Calculated properties

MgPt2 (#141)
functional: r²SCAN
spectral width of the hyperbolic regime: 0.00 eV
avg. Im ε_inter for λ from 800 to 2500 nm: 53

Nb2V3Pt (P63/mmc)
functional: r²SCAN
density of states at the Fermi energy: 0.95 per eV per atom

MoOF (#156)
functional: r2SCAN+U+rVV10
Mo 4d PDOS per atom integrated over occupied states: 4.0
Mo 4d-band center vs. VBM (occupied states): -3.13 eV
O 2p PDOS per atom integrated over occupied states: 4.9
O 2p-band center vs. VBM (occupied states): -3.78 eV
F 2p PDOS per atom integrated over occupied states: 5.6
F 2p-band center vs. VBM (occupied states): -6.55 eV

Sr4Ni (#64)
functional: r2SCAN+rVV10
volume-normalised absorption cross-section of a small spherical particle in water over 400–700 nm: 51 μm²/μm³
volume-normalised absorption cross-section of a small spherical particle in water over 700–1350 nm: 7.4 μm²/μm³

MgCoAl5 (#123)
functional: r²SCAN
distance between the nearest cobalt and aluminum atoms: 2.43 Å
dNN(Al–Al): 2.58 Å
distance between the nearest magnesium and aluminum atoms: 2.87 Å

W17O47 (#10)
functional: r2SCAN+U
theoretical VBM–CBM gap: 0.0 eV

Hf2Pt2Sn (#127)
functional: r²SCAN
density of states at the Fermi energy including spin-orbit interaction: 0.37 per eV per atom

Y6AgGa2 (#71)
functional: r²SCAN
CIE L*: 77
CIE a*: -1
CIELAB b* (+ yellow, − blue): 4
chroma (C*ab): 4

Ba2SrBi2 (#127)
functional: r2SCAN+rVV10
reflectance at a wavelength of 450 nm: 41 %
reflectance at a wavelength of 550 nm: 38 %
reflectance at a wavelength of 633 nm: 36 %
reflectance at a wavelength of 650 nm: 35 %

C2H5ClN4 (#14)
functional: r2SCAN+rVV10
E(VB) − E(VB−1): 0.00 eV

C14H16N2O3S (#7)
functional: r2SCAN+rVV10 shifted to the HSE06 gap
refractive index (589 nm, 21° from c): 1.65
index of refraction for b-polarized light (589 nm): 1.76
n (λ = 589 nm, E at 40° to a): 2.39

Cs3OsF7 (#127)
functional: r²SCAN
E(VB) − E(VB−1) in the spin channel of the valence-band maximum: 0.00 eV
splitting between the highest spin-up and highest spin-down valence states: 0.61 eV

CH5NTeZn (#61)
functional: r2SCAN+rVV10
absolute value of eQV_zz/h at the zinc nucleus: 2.76 MHz
Zn NQR frequency ν_NQR (highest line): 0.788 MHz
carbon electric field gradient (Vzz): 2.76 ×10²¹ V/m²
EFG asymmetry parameter η at the C site: 0.08
tellurium electric field gradient (Vzz): -13.1 ×10²¹ V/m²
EFG asymmetry parameter η at the Te site: 0.18

C6H7N3OS (#2)
functional: r2SCAN+rVV10
electron mass 15° off the [1−1−1] direction: 3.9 m₀
electron mass 14° off the [111] direction: 6.8 m₀
electron mass 6° off the [01−1] direction: 36 m₀

C22H28MnN4O6 (P-1)
functional: r2SCAN+rVV10
convex hull distance ΔE_hull: 139 meV atom⁻¹
E_coh: 4.83 eV atom⁻¹
density ρ: 1.57 g/cm3

La2CuFeO6 (R-3)
functional: r2SCAN+U
conduction-band effective mass: 1.40 m₀